Computed values

Crystal & Method & Remark & Result \\
\hline
glassy 83HfO$_2$–17BaO (mol%) & r2SCAN with HSE06's shift & a learned potential made the glass & theoretical optical band gap E$_g$ from the Tauc plot 5.47 eV; RI at 633 nm 2.023 \\
amorphous Sn50In36Ga14 oxide & r2SCAN with HSE06's shift & a learned potential made the glass & theoretical optical band gap E$_g$ from the Tauc plot 2.22 eV; RI at 633 nm 2.085 \\
amorphous As27Ge25Ga18Se30 & r2SCAN with HSE06's shift & a learned potential made the glass; this method failed a lab check: Tauc gap, between like materials & theoretical optical band gap E$_g$ from the Tauc plot 0.654 eV \\
glassy Ge$_{31}$S$_{54}$Se$_{15}$ & r2SCAN with HSE06's shift & a learned potential made the glass; this method failed a lab check: Tauc gap, between like materials & theoretical optical band gap E$_g$ from the Tauc plot 2.21 eV \\